According to rev-vdW-DF2, HI on the Al/Ni-terminated (110) surface of NiAl at an initial O coverage of 10.7 atoms nm⁻² (periodic surface cell of 0.94 square nanometres) (remark: the surface itself rearranges; an adsorbed state may be short-lived) has a I-H bond length within the adsorbate of 1.64 Å.

At the rev-vdW-DF2 level, surface-bound HI on silicon-terminated TaSi$_{2}$(10$\bar{1}$2) shows a I-H bond length within the adsorbate of 1.72 Å.

According to rev-vdW-DF2, HI* on Cl-precovered Ru(0001), 7.9 Cl nm⁻² (periodic surface cell of 1.02 square nanometres) (remark: an adsorbed state may be short-lived) has a I-H bond length within the adsorbate of 1.63 Å.